DFT results

## amorphous InGaZnO4 with a low mass density of 5.24 g cm⁻³, O atom (bonded to 2 Ga and 1 Zn at 1.85 to 1.92 Å), quenched structure 7, no defects
r²SCAN results
remark: such values missed their lab check; a learned potential made the glass
quadrupole coupling C_Q of ¹⁷O: 4.74 MHz
field-gradient asymmetry η: 0.42

## amorphous mixed oxide of indium, gallium and zinc in the atomic proportions 2:1:1, O atom (bonded to 2 In and 1 Zn at 2.06 to 2.12 Å), quenched structure 6, no defects
LAK on r2SCAN geometries results
remark: such values missed their lab check; a learned potential made the glass
quadrupole coupling C_Q of ¹⁷O: -2.55 MHz

## amorphous indium zinc oxide with an atomic In:Zn ratio of 1:3, O atom (bonded to 4 Zn; 2.87 Å from the defect) at an O vacancy holding two H (charge 0; as two H on metals; the missing O was bonded to 1 In and 3 Zn; nearest metals Zn at 1.9 Å, Zn at 2.1 Å, Zn at 2.2 Å, In at 2.3 Å and Zn at 3.0 Å)
HSE06 on r2SCAN geometries results
remark: such values missed their lab check; a learned potential made the glass
quadrupole coupling C_Q of ¹⁷O: -2.36 MHz

## In2O3 in the amorphous phase, O atom (bonded to 3 In at 2.05 to 2.11 Å), quenched structure 2, no defects
HSE06 on r2SCAN geometries results
remark: such values missed their lab check; a learned potential made the glass
quadrupole coupling C_Q of ¹⁷O: 5.29 MHz

## amorphous In-Ga-Zn oxide (In:Ga:Zn = 1:3:2), O atom (bonded to 1 In, 1 Ga and 1 Zn; 3.52 Å from the defect) at interstitial H (charge -1; as a hydroxyl; nearest metals Ga at 2.4 Å, Ga at 2.5 Å, Zn at 2.6 Å, Zn at 2.7 Å and In at 2.8 Å)
HSE06 on r2SCAN geometries results
remark: such values missed their lab check; a learned potential made the glass; metals trap two of the electrons, and in HSE06 such forms are almost never as stable as charge +1
quadrupole coupling C_Q of ¹⁷O: 4.53 MHz

## amorphous In-Ga-Zn oxide (In:Ga:Zn = 3:1:2), O atom (bonded to 2 In, 1 Ga and 1 Zn; 3.94 Å from the defect) at an O vacancy (charge 0; the missing O was bonded to 4 In; nearest metals In at 1.7 Å, In at 2.1 Å, In at 2.2 Å, In at 2.4 Å and Ga at 3.4 Å)
HSE06 on r2SCAN geometries results
remark: such values missed their lab check; a learned potential made the glass; includes a lasting rearrangement of the glass; the sign means little, as η is near 1
quadrupole coupling C_Q of ¹⁷O: -3.31 MHz

## amorphous In-Ga-Zn oxide (In:Ga:Zn = 4:2:3), O atom (bonded to 2 In and 2 Zn; 3.51 Å from the defect) at interstitial H (charge -1; as a hydroxyl; nearest metals Zn at 2.4 Å, Zn at 2.6 Å, Ga at 2.7 Å, In at 2.8 Å and In at 2.8 Å)
HSE06 on r2SCAN geometries results
remark: such values missed their lab check; a learned potential made the glass; metals trap two of the electrons, and in HSE06 such forms are almost never as stable as charge +1
quadrupole coupling C_Q of ¹⁷O: 1.65 MHz

## amorphous mixed oxide of indium, gallium and zinc in the atomic proportions 2:1:2, O atom (of a hydroxyl; neighbours Zn at 1.97 Å (which has 5 O), In at 2.25 Å (6 O); H at 0.983 Å; 0.98 Å from the defect) at interstitial H (charge +1; as a hydroxyl; nearest metals Ga at 2.3 Å, Zn at 2.5 Å, In at 2.5 Å, Ga at 2.6 Å and Zn at 2.9 Å)
r²SCAN results
remark: such values missed their lab check; a learned potential made the glass
quadrupole coupling C_Q of ¹⁷O: -4.76 MHz
field-gradient asymmetry η: 0.49

## amorphous gallium zinc oxide with an atomic Ga:Zn ratio of 1:2, O atom (bonded to 1 Ga and 3 Zn at 1.85 to 2.26 Å), quenched structure 2, no defects
HSE06 on r2SCAN geometries results
remark: such values missed their lab check; a learned potential made the glass
quadrupole coupling C_Q of ¹⁷O: 2.30 MHz

## amorphous In-Ga oxide (In:Ga = 3:1), O atom (bonded to 3 In and 1 Ga at 1.93 to 2.29 Å), defect-free, quenched sample 4
r²SCAN results
remark: such values missed their lab check; a learned potential made the glass
quadrupole coupling C_Q of ¹⁷O: 2.67 MHz
field-gradient asymmetry η: 0.56

## amorphous gallium zinc oxide with an atomic Ga:Zn ratio of 5:1, O atom (bonded to 3 Ga; to 2 Ga without the defect; 3.97 Å from the defect) at interstitial H (charge +1; as a hydroxyl; nearest metals Ga at 2.4 Å, Ga at 2.6 Å, Ga at 2.6 Å, Ga at 2.8 Å and Ga at 3.4 Å)
r²SCAN results
remark: such values missed their lab check; a learned potential made the glass; includes a lasting rearrangement of the glass
quadrupole coupling C_Q of ¹⁷O: 6.47 MHz
field-gradient asymmetry η: 0.34

## amorphous mixed oxide of indium, gallium and zinc in the atomic proportions 2:2:1, O atom (bonded to 2 In, 1 Ga and 1 Zn; 3.99 Å from the defect) at interstitial H (charge -1; as H on metal; nearest metals Zn at 1.9 Å, In at 1.9 Å, In at 2.1 Å, In at 3.2 Å and In at 3.3 Å)
r²SCAN results
remark: such values missed their lab check; a learned potential made the glass; usually not the lowest form at this charge
quadrupole coupling C_Q of ¹⁷O: -2.98 MHz
field-gradient asymmetry η: 0.74